formula & system & theory & remark & ⁷¹Ga quadrupolar coupling constant C_Q [MHz] \\
\hline
InGaZnO$_{4}$ in a low-density amorphous state at 5.53 g/cm³ & Ga atom (bonded to 4 O; 3.09 Å from the defect) at an O vacancy holding one H (charge +1; as H on metal; the missing O was bonded to 1 In, 1 Ga and 1 Zn; nearest metals Ga at 1.7 Å, Zn at 2.0 Å, In at 2.3 Å, Ga at 2.8 Å and Ga at 3.3 Å) & LAK on r2SCAN geometries & such values missed their lab check; a learned potential made the glass; includes a lasting rearrangement of the glass & 13.4 \\